Calculated properties

compound & system & functional & remark & net Bader charge of the hafnium atom in the ground state [e] & Bader atomic charge q(Hf) in the core-hole final state, hole charge counted [e] \\
\hline
monoclinic HfO$_{2}$($\bar{1}$11) fluorinated to 18.3 F atoms/nm² & surface Hf atom (bonded to 3 O and 4 F, and to P of the adsorbate; 2.1 Å below the adsorbate-free surface's top heavy atom) beside intact adsorbed PH3, coverage 0.76 × 10¹⁴ cm⁻² & r2SCAN on r2SCAN+rVV10 geometries & the surface is metastable, as it has a lower form; a bond of the surface opens & 2.67 & 2.79 \\